Calculated properties

With HSE06-D3(BJ)//r2SCAN+rVV10, we obtain for the reaction La(CH3CN)* + CH3CN(g) → La(CH3CN)2* at a top La atom (originally bonded to 9 F) on (0001) surface of LaF3 (periodic surface cell, 1.33 nm² in area) (remark: not checked against measurements; a state may be metastable) a reaction energy of the ligand's uptake of -0.06 eV. With rev-vdW-DF2//r2SCAN+rVV10, we obtain for the reaction Fe* + Cl* + Hhfac(g) → Fe(hfac)* + HCl(g) at a top Fe atom (originally bonded to 5 Cl) on (10-14) surface of FeCl2 (periodic surface cell, 1.50 nm² in area) (remark: not checked against measurements; its electronic state is in doubt) a reaction energy of the ligand's uptake of 0.39 eV. With ωB97M-V//r2SCAN+rVV10, we obtain for the reaction Ba* + F* + HCOOH(g) → Ba(HCOO)* + HF(g) at a top Ba atom (originally bonded to 7 F) on BaF2(111) (1.48 nm² cell) (remark: not checked against measurements) a reaction energy of the ligand's uptake of 0.17 eV. With RPBE//r2SCAN+rVV10, we obtain for the reaction Cu* + Br* + HCl(g) → CuCl* + HBr(g) at a top Cu atom (originally bonded to 3 Br) on (110) surface of CuBr (periodic surface cell, 1.78 nm² in area) (remark: not checked against measurements; the whole slab distorted, so it may not be the real surface) a reaction energy of the ligand's uptake of 0.19 eV. Calculations on the reaction Ni(Me2amd)* + Cl* + H(Me2amd)(g) → Ni(Me2amd)2* + HCl(g) (Me2amd = N,N'-dimethylacetamidinate) at the added Ni atom (originally bonded to 4 Cl) on (10-14) NiCl2 with one additional NiCl2 unit (periodic surface cell, 1.44 nm² in area) with HSE06-D3(BJ)//r2SCAN+rVV10 (remark: not checked against measurements; another spin state is close in energy) yield a reaction energy of the ligand's uptake of 0.20 eV. Calculations on the reaction Zn* + F* + Sn(acac)2(g) → Zn(acac)* + SnF(acac)(g) at a top Zn atom (originally bonded to 5 F) on ZnF2(101) (1.32 nm² cell) with RPBE//r2SCAN+rVV10 (remark: not checked against measurements) yield a reaction energy of the ligand's uptake of -0.28 eV. With RPBE//r2SCAN+rVV10, we obtain for the reaction Al(dmae)2* + F* + Hdmae(g) → Al(dmae)3* + HF(g) (dmae = 2-dimethylaminoethoxide) at a top Al atom (originally bonded to 5 F) on (01-12) surface of α-AlF3 at its pentacoordinate site (periodic surface cell, 1.92 nm² in area) (remark: not checked against measurements; a state may be metastable; crowded by its periodic images) a reaction energy of the ligand's uptake of 1.89 eV. Calculations on the reaction Ga(C2H5)* + F* + Zn(C2H5)2(g) → Ga(C2H5)2* + ZnF(C2H5)(g) at a top Ga atom (originally bonded to 5 F) on amorphous GaF3 (1.39 nm² cell) with ωB97M-V//r2SCAN+rVV10 (remark: not checked against measurements; a state may be metastable; one site of one small amorphous model) yield a reaction energy of the ligand's uptake of 0.53 eV. With HSE06-D3(BJ)//r2SCAN+rVV10, we obtain for the reaction Cu(NH3)* + NH3(g) → Cu(NH3)2* at a top Cu atom (originally bonded to 3 Cl) on (110) surface of CuCl (periodic surface cell, 1.60 nm² in area) (remark: not checked against measurements; a state is an ion pair, not a neutral adsorbed molecule; the whole slab distorted, so it may not be the real surface) a reaction energy of the ligand's uptake of -0.91 eV. Calculations on the reaction Sc(dmae)* + F* + Hdmae(g) → Sc(dmae)2* + HF(g) (dmae = 2-dimethylaminoethoxide) at a top Sc atom (originally bonded to 5 F) on 5-fold site on the ScF3(100) surface (periodic surface cell, 1.62 nm² in area) with HSE06-D3(BJ)//r2SCAN+rVV10 (remark: not checked against measurements; a state may be metastable; includes a rearrangement of the surface) yield a reaction energy of the ligand's uptake of -0.36 eV. Calculations on the reaction MgCl2* + PEt3(g) → MgCl2(PEt3)* at a top Mg atom (originally bonded to 5 O) on clean MgO(100) (periodic surface cell, 1.41 nm² in area) with rev-vdW-DF2//r2SCAN+rVV10 (remark: not checked against measurements; a state may be metastable) yield a reaction energy of the ligand's uptake of -0.83 eV. Calculations on the reaction Pd* + Cl* + HNMe2(g) → Pd(NMe2)* + HCl(g) at a top Pd atom (originally bonded to 4 Cl) on alpha-PdCl2(110) (periodic surface cell, 1.55 nm² in area) with RPBE//r2SCAN+rVV10 (remark: not checked against measurements) yield a reaction energy of the ligand's uptake of 0.03 eV. Calculations on the reaction YCl3* + TMEDA(g) → YCl3(TMEDA)* (TMEDA = tetramethylethylenediamine) at a top Y atom (originally bonded to 5 O) on bare bixbyite-type Y2O3(111) (periodic surface cell, 1.94 nm² in area) with HSE06-D3(BJ)//r2SCAN+rVV10 (remark: not checked against measurements; a state may be metastable) yield a reaction energy of the ligand's uptake of -0.78 eV. With ωB97M-V//r2SCAN+rVV10, we obtain for the reaction Sn* + CO(g) → Sn(CO)* at a top Sn atom (originally bonded to 5 O and 1 F) on fluorinated rutile SnO2(110) surface with F coverage of 9.3 nm⁻² (periodic surface cell, 1.29 nm² in area) (remark: not checked against measurements; a state may be metastable; sensitive to the slab's thickness) a reaction energy of the ligand's uptake of 1.34 eV. With r2SCAN+rVV10, we obtain for the reaction La(CH3COO)2* + CH3COOH(g) → La(CH3COO)3* + H* (on O) at a top La atom (originally bonded to 6 O) on clean hexagonal La2O3(0001) surface (periodic surface cell, 1.20 nm² in area) (remark: not checked against measurements; a state may be metastable) a reaction energy of the ligand's uptake of -2.27 eV. Calculations on the reaction Zr(HCOO)2* + F* + HCOOH(g) → Zr(HCOO)3* + HF(g) at a top Zr atom (originally bonded to 6 F) on ZrF4(-111) in the β phase (periodic surface cell, 1.80 nm² in area) with HSE06-D3(BJ)//r2SCAN+rVV10 (remark: not checked against measurements) yield a reaction energy of the ligand's uptake of -0.22 eV. Calculations on the reaction In(OCH3)* + F* + Si(CH3)3(OCH3)(g) → In(OCH3)2* + SiF(CH3)3(g) at a top In atom (originally bonded to 3 O and 3 F) on fluorinated bixbyite In2O3(111), with 3.4 F per nm² (1.78 nm² cell) with RPBE//r2SCAN+rVV10 (remark: not checked against measurements) yield a reaction energy of the ligand's uptake of -0.22 eV. With HSE06-D3(BJ)//r2SCAN+rVV10, we obtain for the reaction Si(tfac)* + Htfac(g) → Si(tfac)2* + H* (on O) (tfac = trifluoroacetylacetonate) at a top Si atom (originally bonded to 4 O) on amorphous SiO2 with 1.4 free OH per nm² (1.45 nm² cell) (remark: not checked against measurements; a state may be metastable; another Si also takes a fifth neighbour, which the equation doesn't show; one patch of a glass that a learned potential made; the site is in a strained three-membered ring; the surface is metastable, as it has a lower form) a reaction energy of the ligand's uptake of -0.76 eV. Calculations on the reaction Mn* + Cl* + H(Me2amd)(g) → Mn(Me2amd)* + HCl(g) (Me2amd = N,N'-dimethylacetamidinate) at a top Mn atom (originally bonded to 5 Cl) on (10-14) surface of MnCl2 (periodic surface cell, 1.58 nm² in area) with rev-vdW-DF2//r2SCAN+rVV10 (remark: not checked against measurements) yield a reaction energy of the ligand's uptake of 0.41 eV. Calculations on the reaction ZrI* + F* + HI(g) → ZrI2* + HF(g) at the added Zr atom (originally bonded to 6 F) on β-ZrF4(100) with one added ZrF4 unit (1.54 nm² cell) with ωB97M-V//r2SCAN+rVV10 (remark: not checked against measurements) yield a reaction energy of the ligand's uptake of 0.42 eV. With rev-vdW-DF2//r2SCAN+rVV10, we obtain for the reaction Hf(tfac)* + F* + Htfac(g) → Hf(tfac)2* + HF(g) (tfac = trifluoroacetylacetonate) at a top Hf atom (originally bonded to 6 F; already out on the surface, 6.3 Å from its lattice site) on fluorinated monoclinic HfO2(-111), with 18.3 F per nm² (in a rebuilt form of the surface, 1.31 nm² cell) (remark: not checked against measurements; crowded by its periodic images; the surface has many rebuilt forms, and lower ones may exist; the surface is metastable, as it has a lower form) a reaction energy of the ligand's uptake of -0.45 eV. With r2SCAN+rVV10, we obtain for the reaction HfH3* + F* + SiH4(g) → HfH4* + SiH3F(g) at a top Hf atom (originally bonded to 6 F) on amorphous HfF4 (a-HfF4) (periodic surface cell, 1.39 nm² in area) (remark: not checked against measurements; includes a rearrangement of the surface; one site of one small amorphous model) a reaction energy of the ligand's uptake of 0.97 eV. With HSE06-D3(BJ)//r2SCAN+rVV10, we obtain for the reaction Al* + F* + H2O(g) → Al(OH)* + HF(g) at a top Al atom (originally bonded to 3 F and 3 O) on fluorine-passivated α-Al2O3(0001) with 10.2 fluorine atoms per nm² (rebuilt surface geometry, in-plane cell area 1.37 nm²) (remark: not checked against measurements; the surface has many rebuilt forms, and lower ones may exist) a reaction energy of the ligand's uptake of -0.24 eV. With rev-vdW-DF2//r2SCAN+rVV10, we obtain for the reaction Ga(OCH3)* + F* + Si(CH3)3(OCH3)(g) → Ga(OCH3)2* + SiF(CH3)3(g) at a top Ga atom (originally bonded to 3 N and 3 F) on GaN(0001) with three F for every four top Ga atoms (periodic surface cell, 1.40 nm² in area) (remark: not checked against measurements; the polar slab has an unscreened field) a reaction energy of the ligand's uptake of -0.71 eV.